LiCdInSe₃ [Cm]
functional: GGA-PBEsol
remark: doubtful
relative permittivity εr (electronic contribution, averaged over directions): 6.665
n∞ (orientational average): 2.582

Sc3In2N5 [Immm], +1.5% biaxial strain in the (100) plane
functional: GGA-PBEsol
remark: doubtful
relative permittivity εr (electronic contribution, averaged over directions): 10.10
n∞ (orientational average): 3.179

B₄P₃As [I4̄2m], -3% uniaxial strain along [001], other dimensions held
functional: EV93
remark: doubtful
relative permittivity εr (electronic contribution, averaged over directions): 9.287
n∞ (orientational average): 3.047

Ac₂SeTeCl₂ [P3̄m1]
functional: GGA-PBEsol
remark: doubtful
relative permittivity εr (electronic contribution, averaged over directions): 7.622
n∞ (orientational average): 2.761

NaBaAgTiS₄ [I4̄]
functional: GGA-PBEsol
remark: doubtful
relative permittivity εr (electronic contribution, averaged over directions): 6.957
n∞ (orientational average): 2.638

ZnMg5Se4Te2 [P3m1]
functional: EV93
relative permittivity εr (electronic contribution, averaged over directions): 4.941
n∞ (orientational average): 2.223

CsNa₂As [Fm3̄m]
functional: GGA-PBEsol
remark: doubtful
relative permittivity εr (electronic contribution, averaged over directions): 9.818
n∞ (orientational average): 3.133

LiHSe [Pmc2₁], on the lattice of LiHS
functional: GGA-PBEsol
relative permittivity εr (electronic contribution, averaged over directions): 4.217
n∞ (orientational average): 2.054

Ti₂SnS₆ [P3̄m1]
functional: HLE16
remark: doubtful
relative permittivity εr (electronic contribution, averaged over directions): 12.57
n∞ (orientational average): 3.545

Cs2PoI6 [Fm-3m], +3% biaxial strain in the (110) plane
functional: GGA-PBEsol
relative permittivity εr (electronic contribution, averaged over directions): 5.121
n∞ (orientational average): 2.263

LiSeAsO [Cm]
functional: GGA-PBEsol
remark: doubtful
relative permittivity εr (electronic contribution, averaged over directions): 22.99
n∞ (orientational average): 4.794

GaAlPAs [Pmm2], +2.25% biaxial strain in the (100) plane
functional: DFT-LDA
remark: doubtful
relative permittivity εr (electronic contribution, averaged over directions): 10.69
n∞ (orientational average): 3.270